With MACE-MPA-0 (machine-learned potential), we obtain for ordered InP0.5Sb0.5 [R-3m] a bulk modulus of 55 GPa.

Calculations on BiSbTe2Se [R3m] with PET-OMat-S+D3(BJ) (machine-learned potential) yield a bulk modulus of 36 GPa.

With MEAM (force field), we obtain for PtCu4 [R-3m] a bulk modulus of 167 GPa.

With MACE-MPA-0 (machine-learned potential), we obtain for In3GaAl2As2Sb4 [C2] a bulk modulus of 50 GPa.

With MACE-MPA-0 (machine-learned potential), we obtain for Sc4PdPt3Sb4 [P-43m] a bulk modulus of 109 GPa.

Calculations on Al3GaAs4 [Pm-3m] with PBE yield a bulk modulus of 79 GPa.

Calculations on Ba2MnO3 [C2/c] with PET-OMat-S (machine-learned potential) (remark: not the ground state) yield a bulk modulus of 65 GPa.

With r²SCAN, we obtain for Sn2GeSi9 [P31m] a bulk modulus of 81 GPa.

Calculations on ordered In0.75Ga0.25Sb0.75P0.25 [R3m] with PBEsol yield a bulk modulus of 49 GPa.

With PBEsol, we obtain for Ba2PbAs2 [Cmc2_1] a bulk modulus of 33 GPa.

With PET-MAD-S 1.6 (machine-learned potential), we obtain for WGeSi [P4/nmm] a bulk modulus of 187 GPa.

With GFN1-xTB (tight binding), we obtain for InGa3AlBP6 [P1] a bulk modulus of 79 GPa.

Calculations on W2MoS3Se3 [Cm] with PET-OMat-S+D3(BJ) (machine-learned potential) yield a bulk modulus of 56 GPa.

With PBEsol, we obtain for CuAu-ordered In0.5Ga0.5Sb a bulk modulus of 47 GPa.

Calculations on ordered LiAgSnSb1.5As0.5 [Fmm2] with PET-OMat-S (machine-learned potential) yield a bulk modulus of 40 GPa.

With PET-OMat-S (machine-learned potential), we obtain for Pt2CoNiGa3Al3 [Pm] a bulk modulus of 132 GPa.

Calculations on SnPb3 [P3m1] with PET-OMAD-S (machine-learned potential) yield a bulk modulus of 31 GPa.

Calculations on SnGe7Si4 [P3m1] with PBEsol yield a bulk modulus of 72 GPa.

With EAM (force field), we obtain for FeMo3 [Fm-3m] a bulk modulus of 206 GPa.

Calculations on AlB4N5 [R3m] with PET-OMat-S (machine-learned potential) yield a bulk modulus of 306 GPa.

Calculations on MoPtNi [Imm2] with PET-OMat-S (machine-learned potential) yield a bulk modulus of 244 GPa.

With PET-OMat-S (machine-learned potential), we obtain for Sn3Ge3Si2 [Fmm2] a bulk modulus of 51 GPa.

With MACE-MPA-0 (machine-learned potential), we obtain for Ni2TaCo6Al3 [Pmm2] a bulk modulus of 179 GPa.

Calculations on In3P2As [I-4m2] with PBEsol yield a bulk modulus of 64 GPa.

Calculations on RuNiGe2 [Pmn2_1] with PBE yield a bulk modulus of 162 GPa.

Calculations on diamond (carbon) with GFN1-xTB (tight binding) yield a bulk modulus of 530 GPa. When C (Fd-3m) is measured, the bulk modulus is 460 GPa (diamond).

Calculations on ordered InAs0.125P0.375Sb0.5 [P3m1] with PET-OMAD-S (machine-learned potential) yield a bulk modulus of 49 GPa.

Calculations on ordered Cd0.5Zn0.5O [Cmmm] with r²SCAN yield a bulk modulus of 116 GPa.

With PBEsol, we obtain for ScAuGe [F-43m] a bulk modulus of 109 GPa.

With PET-OMat-S (machine-learned potential), we obtain for GaAl5As3P3 [Pmm2] a bulk modulus of 73 GPa.

Calculations on Cs5RbO2Br2 [I4/mmm] with MACE-MPA-0 (machine-learned potential) yield a bulk modulus of 19 GPa.

With PET-OMAD-S+D3(BJ) (machine-learned potential), we obtain for CsRbPdBr6 [F-43m] a bulk modulus of 20 GPa.